DFT results

## monoclinic Ga6Al2P4SbAs3 [Cm]
PET-OMat-S (machine-learned potential) results
G_H: 40.63 GPa
Hill-averaged Young's modulus: 100.8 GPa
Γ-point frequency of the computational cell's topmost phonon branch: 402.8 cm-1
ΔE_mix vs. Pm Ga3AlP2Sb2 and Pm Ga3AlP2As2: 10.38 meV per atom
ν_VRH: 0.240
empirically predicted hardness H_V: 6.135 GPa

## HgTe [P3221], Al substituting for Hg, 1 in 12
WC results
calculated E_gap (HOMO-LUMO): 0.000 eV

## trigonal TaWN(11-20) [P3m1], 4.6 Å film
TM results
work function: 3.79 eV

## monoclinic TiRu3O8 [P2/m], neutral oxygen-site vacancy (site 4 of 4), 48-atom cell
r²SCAN results
mean density of states in a window of roughly ±0.4 eV centred on E_F: 0.581 states/eV per atom

## orthorhombic ordered InTe0.5S0.5 [Pmn2_1]
PET-MAD-S 1.6 (machine-learned potential) results
remark: doubtful: it relaxed to a cell whose proportions differ from the given one's by over 8%
bulk modulus K: 25 GPa

## Pd2Se3 [Cmcm], sheet, 1 layer
DFT-LDA results
EA: 4.54 eV

## monoclinic ordered Ta0.875Nb0.125N [C2], carbon-for-nitrogen substitution (site 4 of 4), 1 in 24
r²SCAN results
energy of substitution: 1.68 eV

## monoclinic PtNb2S4Se2 [C2/m], 2D slab, 2 layers
GGA-PBEsol results
mean density of states in a window of roughly ±0.2 eV centred on E_F: 0.185 states/eV per atom

## tetragonal Zr2MoGe2(101) [P4/mbm], 9.9 Å film
r²SCAN results
surface energy per unit area: 2.23 J/m2

## tetragonal Ti3RuPd4(110) [P4/mmm], 11.2 Å film
HSE results
remark: doubtful: it includes the strain energy of another functional's geometry
surface energy per unit area: 1.86 J/m2

## tetragonal URh2Ge2(100) [P4/nmm], 4.1 Å film
GGA-PBEsol results
remark: not the ground state
average distance from each atom to its closest neighbor: 2.527 Å
height difference between the highest and lowest nuclei in the film: 3.092 Å
minimum distance between any two atoms: 2.491 Å

## tetragonal Cs2SeF2Cl4 [I4/mmm], neutral interstitial chlorine, 36-atom cell
r2SCAN+D4 results
calculated E_gap (HOMO-LUMO): 0.000 eV

## tetragonal Pt2Ag [I4/mmm], palladium-for-platinum substitution, 1 in 18
HSE results
mean density of states in a window of roughly ±0.4 eV centred on E_F: 0.765 states/eV per atom

## NaAcFeH6 [P3m1], neutral Ac vacancy, 54-atom cell, from the pure elements
HSE results
remark: doubtful: it includes the strain energy of another functional's geometry
formation energy: 4.90 eV

## tetragonal TaZn8(100) [I4/mmm], 4.1 Å film
r²SCAN results
average distance from each atom to its closest neighbor: 2.639 Å
height difference between the highest and lowest nuclei in the film: 2.745 Å
minimum distance between any two atoms: 2.609 Å

## monoclinic NbW2Mo8 [C2/m]
GGA-PBEsol results
wavenumber of the lowest-lying optical phonon at the Brillouin zone centre (negative if imaginary): 145.9 cm-1